MACE-MPA-0 (machine-learned potential) predicts that a neutral B vacancy (9-fold site) in Ta3B4 [Immm, orthorhombic] (35-site supercell, μ_B at the B-rich limit) has an E_form of 1.87 eV. PET-OMat-S (machine-learned potential) predicts that a neutral Cu interstitial in sodium yttrium sulfide (NaYS2) [R-3m, rhombohedral] (28-atom host supercell, chemical potentials taken from the elemental phases) has an E_form of 1.74 eV. PBEsol gives a neutral Si vacancy (site 1 of 2) in Si3Ge5 [P-42m, tetragonal] (in-plane strain: -1% biaxial, plane: (001), cell size: 32 atoms, μ_Si at the Si-rich limit) (remark: doubtful: it includes the strain energy of another functional's geometry) an E_form of 2.75 eV. PBEsol gives a neutral Se vacancy (6-fold site) in Ni6MnSe8 [Fm-3m] (30-atom cell, from the pure elements) (remark: doubtful: it includes the strain energy of another functional's geometry) an E_form of 2.58 eV. MACE-MPA-0 (machine-learned potential) predicts that a neutral C-on-Si antisite (site 9 of 9) in GeSi9C4 [Cm] (42-atom cell, from the pure elements) (remark: doubtful: it relaxed to a cell whose proportions differ from the given one's by over 8%) has an E_form of 0.79 eV. PET-OMAD-S (machine-learned potential) gives a neutral Sb vacancy (site 1 of 2) in Sb4Se3Te3 [P-1, triclinic] (30-atom host supercell, chemical potentials taken from the elemental phases) (remark: doubtful: it includes the strain energy of another functional's geometry) an E_form of 1.24 eV. PET-OMAD-S (machine-learned potential) predicts that a neutral Pd-on-W antisite in WPtPd [Imm2] (under -1.2% of biaxial strain in the (001) plane (on the ordered crystal's own axes), 27-atom cell, from the pure elements) has an E_form of 0.41 eV. r²SCAN gives a neutral O vacancy (site 2 of 4) in SnGeSi2O8 [C2, monoclinic] (24-atom host supercell, chemical potentials taken from the elemental phases) (remark: doubtful: it includes the strain energy of another functional's geometry) an E_form of 3.73 eV. PBEsol gives a neutral Si-on-Co antisite in IrCo3Si4 [R3] (32-atom cell, from the pure elements) an E_form of 3.61 eV. r²SCAN predicts that neutral Ge on the Si site (site 2 of 5) in Ge3Si5 [Cm, monoclinic] (32-site supercell, μ_Si at the Si-rich limit) (remark: doubtful: it includes the strain energy of another functional's geometry) has an E_form of -0.04 eV. PBEsol predicts that a neutral Cu vacancy (12-fold site) in AgCu4Al5 [C2/m, monoclinic] (30-atom host supercell, chemical potentials taken from the elemental phases) (remark: doubtful: it includes the strain energy of another functional's geometry) has an E_form of 0.90 eV. MACE-MPA-0 (machine-learned potential) gives neutral Si on the Sn site in Sn2GeSiO8 [C2, monoclinic] (24-atom host supercell, chemical potentials taken from the elemental phases) an E_form of -4.34 eV. PBEsol predicts that a neutral Co vacancy in rutile cobalt fluoride (24-site supercell, μ_Co at the Co-rich limit) has an E_form of 0.85 eV. MACE-MPA-0 (machine-learned potential) predicts that a neutral Si vacancy (next to 3 Mo, 5 Si and 2 W) in W2MoSi6 [Fmmm, orthorhombic] (27-atom host supercell, chemical potentials taken from the elemental phases) has an E_form of 2.02 eV. PBEsol gives a neutral Li self-interstitial in NaLiNb2O6 [R3, rhombohedral] (40-atom host supercell, chemical potentials taken from the elemental phases) (remark: doubtful: it includes the strain energy of another functional's geometry) an E_form of -0.37 eV. PBEsol predicts that a neutral Ti vacancy in TiPtSi [Pnma] (24-atom cell, from the pure elements) has an E_form of 3.26 eV. r²SCAN predicts that neutral C on the Ge site in Si3C2Ge [C2, monoclinic] (36-atom host supercell, chemical potentials taken from the elemental phases) (remark: doubtful: it includes the strain energy of another functional's geometry) has an E_form of -1.48 eV. PBEsol predicts that neutral Mo on the Al site (next to 8 Al, 1 Mo and 3 Ti) in TiMoAl6 [C2/m, monoclinic] (24-atom host supercell, chemical potentials taken from the elemental phases) has an E_form of 1.32 eV. PET-OMat-S (machine-learned potential) predicts that a neutral N vacancy (next to 6 Sc) in YSc2N3 [P4/mmm, tetragonal] (48-atom host supercell, chemical potentials taken from the elemental phases) has an E_form of 3.31 eV. PET-OMat-S+D3(BJ) (machine-learned potential) gives neutral As on the B site (next to 6 B) in boron subarsenide (B6As) [R-3m, rhombohedral] (28-site supercell, μ_As at the As-rich limit) an E_form of 3.24 eV. PBEsol gives a neutral Ge vacancy (site 2 of 3) in Sn3Ge3N8 [Pm] (28-atom cell, from the pure elements) an E_form of 8.06 eV. SCAN gives a neutral Sc self-interstitial in ScGaAl2N4 [Cm, monoclinic] (32-atom host supercell, chemical potentials taken from the elemental phases) (remark: doubtful: it includes the strain energy of another functional's geometry) an E_form of 4.29 eV. PBE predicts that neutral Te on the S site (site 2 of 3) in Ge6S3Se2Te [P3m1, trigonal] (36-atom host supercell, chemical potentials taken from the elemental phases) (remark: doubtful: it includes the strain energy of another functional's geometry) has an E_form of 0.83 eV. LDA predicts that a neutral Ag vacancy (site 4 of 5) in Ag11CuSn4 [Fmm2, orthorhombic] (32-atom host supercell, chemical potentials taken from the elemental phases) (remark: doubtful: it includes the strain energy of another functional's geometry) has an E_form of 0.84 eV.